Calculated properties

Formula & Space group & Case & Functional & Remark & Result \\
\hline
Σ11 (77-1)/(-5-57)[1-10] asymmetric tilt grain boundary in fcc Ag & - & - & PBEsol + Landauer transport & the same calculation in r2SCAN missed its lab check; a lower structure may exist & specific resistance (resistance × area) 0.190 fΩ m²; average reflection probability R for electrons incident from the (77-1) grain 16.3 %; average reflection probability R for electrons incident from the (-5-57) grain 12.4 %; area-normalised Landauer conductance, G/A 0.7545 ×10¹⁵ S/m² \\
Sr–Os pair (neutral atoms, isolated) & - & lowest state found, E_int/V_nn, with V_nn the nuclear repulsion energy & scalar-relativistic r2SCAN & not checked against measurements; lacks spin-orbit coupling, which matters here & interatomic screening function at 1.1 Å separation 0.00369; interatomic screening function at 1.2 Å separation 0.00250; interatomic screening function at 1.3 Å separation 0.00167; interatomic screening function at 1.4 Å separation 0.00110; interatomic screening function at 1.5 Å separation 0.000697; interatomic screening function at 1.6 Å separation 0.000425 \\
hexagonal lanthanum sesquioxide & P-3m1, #164 & O vacancy (V_{O}), O site, CN = 4 (La), d_avg = 2.39 Å, M = 0 μB (q = +2), 1 μB (q = +1), metastable at q = +1 & DD-r2SCAN & such barriers missed their lab check, and real ones can be far lower & electron capture barrier from Marcus theory (initial charge state +2) 0.12 eV \\
bare Ru(0001) surface & - & ordered monolayer of the thiol C2H6S (R-SH → RS* + ½ H2, R = ethyl), 3.97 molecules/nm², 1 per cell & rev-vdW-DF2 & not checked against measurements & energy change per molecule on reaction of the gas with the uncoated surface (negative if energy is released) -2.29 eV; energy change per unit area on reaction of the gas with the uncoated surface (negative if energy is released) -9.1 eV/nm²; bare-surface work function Φ_0 5.36 eV \\
dissociative ionization of gaseous AlF3(C2H4) by electron impact to give AlF3 + C2H4⁺ + 2 e⁻ & - & - & CCSD(T)//ωB97X-D3(BJ) & not checked against measurements & 0 K thermochemical threshold energy 11.12 eV \\
glassy InGaZnO4 & - & H atom (neighbours In at 1.86 Å (which has 4 O), In at 2.19 Å (5 O); nearest O at 2.47 and 2.50 Å) at interstitial H (charge -1; as H on metal; nearest metals In at 1.9 Å, In at 2.2 Å, Ga at 2.6 Å, Ga at 2.6 Å and Zn at 2.8 Å) & HSE06 on r2SCAN geometries & such values missed their lab check, which had only other elements; a learned potential made the glass; usually not the lowest form at this charge & C_Q(²H) 0.033 MHz; quadrupolar asymmetry 0.37 \\
freestanding ZrO2 membrane with (110) faces and 8 cation layers, derived from the polar oIII polymorph (Pca2_1) & - & polar axis along c, 4 H2O adsorbed on each surface per 37 Å² cell & r2SCAN+rVV10 & not checked against measurements & bond length averaged over cation layer 1 as counted from each of the two surfaces 2.144 Å; bond length averaged over cation layer 2 as counted from each of the two surfaces 2.136 Å; bond length averaged over cation layer 3 as counted from each of the two surfaces 2.147 Å; bond length averaged over cation layer 4 as counted from each of the two surfaces 2.145 Å \\
near-interface N dangling bond with three Ga back bonds for SiO2 on polar-oriented GaN & - & 1.1 Å from the SiO2/N-face GaN(000-1) interface (interface 2), on the GaN side & r²SCAN & one site in one model; one charge is only metastable; the same calculation in HSE06 failed its lab check on Si and SiC & (+1/0) charge transition level above the VBM of GaN -0.73 eV \\